Computed values

DD-PBE0 on HSE06 geometries run on ferroelectric orthorhombic hafnium(IV) oxide, complex formed by Ti at the Hf position and a H interstitial defect, charge -2, spin 1/2, about C1 symmetry, nucleus: Ti with 7 O at 2.08 to 2.47 Å, part of the defect and with the most spin (remark: not checked against measurements; the electron may be partly the host's own) finished: ⁴⁷Ti quadrupolar coupling constant = 48.7 MHz